DFT results

compound; space group; system; functional; remark; result; experimental value
monoclinic GaIn3Se3S; Cm; (100) biaxial strain, ε = -2%; DFT (LDA); -; effective mass of electrons 0.13 m0; -
monoclinic Pt3Co; C2/m; 120° spin spiral; DFT (PBEsol); -; average nearest-neighbor distance 2.665 Å; -
orthorhombic ordered W0.5Mo0.5S2; Pmmn; -; RPA@r2SCAN; -; energy per atom referenced to the P-6m2-ordered phase with 0% unlike pairs -0.051 meV/atom; -
alpha-krypton difluoride; -; at 1.5 GPa; rev-vdW-DF2; doubtful; direction-averaged hole mass m_h (harmonic mean) 2.637 m0; -
K5AgO2Se; P4/mmm; -1% uniaxial strain along [001]; PBEsol+D3; -; effective mass of electrons 0.47 m0; -
triclinic C18H4F4N4S4; P-1; at 3 GPa; HSE06+D3; -; "calculated smallest valence-to-conduction band gap at the same k-point 2.140 eV; direction-averaged hole mass m_h (harmonic mean) 1.372 m0"; -
BaSrZnLaTe4; P2/m; -; hybrid DFT (HSE06); -; "DOS near E_F (about ±0.2 eV) 0.474 states/eV per atom; G_Hill 13.31 GPa; VRH-averaged elastic modulus E 34.65 GPa; Voigt-Reuss-Hill Poisson ratio ν_VRH 0.302; speed of sound (longitudinal, polycrystalline) 2.914 km s⁻¹; S-wave velocity of the polycrystalline material 1.552 km s⁻¹"; -
rhombohedral CuV3Zr2; R-3m; -; PET-OMat-S (machine-learned potential); -; "C44 43.09 GPa; Voigt-Reuss-Hill Poisson ratio ν_VRH 0.365; speed of sound (longitudinal, polycrystalline) 5.079 km s⁻¹; S-wave velocity of the polycrystalline material 2.341 km s⁻¹; elastic-constant Debye temperature T_D 310.1 K"; -
tetragonal InPt2Y2; P4/mbm; -; SevenNet-0 (machine-learned potential); -; "G_Hill 24.89 GPa; VRH-averaged elastic modulus E 68.87 GPa; C11 123.6 GPa; C12 88.51 GPa; C13 85.97 GPa; C33 118.6 GPa"; -
cubic SiN2; Pa-3; under biaxial strain of +2.4% in the (001) plane, other dimensions fixed; GFN1-xTB (tight binding); -; "strain energy 19.69 meV/atom; average of the two in-plane principal stresses (tension taken as positive) 16.05 GPa"; -
rhombohedral NbBi2LiO6; R3; R3 atomic arrangement with 67% mixed pairs; hybrid DFT (HSE06); doubtful: a label or description may not fit the structure that was computed; median of the energy distribution of optical transitions 6.726 eV; -
Ni3P-type Ta3Ge; -; (001) biaxial strain, ε = +1.5%; DFT (r2SCAN); -; V/N 17.7 Å³ per atom; -
trigonal FeNaRb2H6; P-3m1; -; SevenNet-0 (machine-learned potential); -; "C44 6.44 GPa; Voigt-Reuss-Hill Poisson ratio ν_VRH 0.276; speed of sound (longitudinal, polycrystalline) 3.028 km s⁻¹; S-wave velocity of the polycrystalline material 1.685 km s⁻¹; elastic-constant Debye temperature T_D 221.2 K"; -
tetragonal Mg2SrP2; I4/mmm; in the BaMg2P2 lattice; DFT (PBEsol); -; effective mass of electrons 0.29 m0; -
rhombohedral NiLaO3; R-3c; -; PBEsol+DMFT; -; "largest paramagnetic-state d-shell local moment at long times 0.541 μ_B; largest unscreened (instantaneous) d-shell local moment 1.343 μ_B; quasiparticle mass renormalization 2.617"; -
rhombohedral CBrAs; R3m; (0001) biaxial strain, ε = -0.5%; rVV10; -; effective mass of electrons 0.95 m0; -
tetragonal MoV2Ge2; P4/mbm; (110) biaxial strain, ε = +1%; vdW-DF3-opt1; -; calculated E_g 0.00 eV; -
tetragonal ZrLi4S4; I-42m; -; DFT (r2SCAN); -; V/N 22.2 Å³ per atom; -
chalcopyrite cadmium germanium phosphide; I-42d; (110) biaxial strain, ε = +2.4%; hybrid DFT (HSE06); -; "calculated smallest valence-to-conduction band gap at the same k-point 1.505 eV; median of the energy distribution of optical transitions 4.674 eV; strain energy 11.34 meV/atom; average of the two in-plane principal stresses (tension taken as positive) 3.345 GPa"; unstrained CdGeP2 (chalcopyrite, I-42d): band gap = 1.8 eV (298 K)
monoclinic ordered NiGe0.5Si0.5; P2_1/m; (001) biaxial strain, ε = +1%; DFT (r2SCAN); -; calculated E_g 0.00 eV; -
cubic lithium hydride; Fm-3m; -; PET-OMat-S (machine-learned potential); -; bulk modulus 38 GPa; bulk modulus = 31.67 GPa (single crystal, 298 K, natural Li isotopes, adiabatic)
trigonal SnCd3Pb2Se6; P3m1; -; DFT (r2SCAN); -; formation energy from the elements -0.61 eV atom⁻¹; -
rhombohedral CuAg3Se2; R32; under biaxial strain of -1.5% in the (11-20) plane, other dimensions fixed; DFT (LDA); -; "DOS near E_F (about ±0.2 eV) 0.046 states/eV per atom; strain energy 5.800 meV/atom; average of the two in-plane principal stresses (tension taken as positive) -3.313 GPa"; -
trigonal Mg6S2SeTe3; P3m1; -; SevenNet-l3i5 (machine-learned potential); -; V/N 29.1 Å³ per atom; -